DFT results

Task: estimate the HISS result for V_O near the Al2O3/4H-SiC(0001) interface (3.4 Å into the amorphous Al2O3 from interface 1, the Si face, (0001), of 4H-SiC against Al2O3, at a site bonded to 3 Al) (remark: one site in one model; includes a wider rearrangement of the stack; not converged with the cell's size; a lower structure may be missing; the same calculation in HSE06 missed its lab check).
Answer: ε(+2/0) − E_VBM, 4H-SiC 2.51 eV

Q: What does DFT-HSE06 give for C-site Si near the boundary between SiO2 and polar-face 4H-SiC (1.1 Å into the 4H-SiC from interface 1, the Si face, (0001), of 4H-SiC against SiO2, at a site bonded to 4 Si) (remark: one site in one model; this method missed its lab check)?
A: The ε(+1/0) − E_VBM, 4H-SiC is 0.15 eV, the EC − ε(+1/0) of 4H-SiC is 2.98 eV, the thermodynamic transition level ε(+1/0) relative to the valence band maximum of amorphous SiO2 is 2.32 eV and the EC − Et (+1/0, a-SiO2) is 5.15 eV.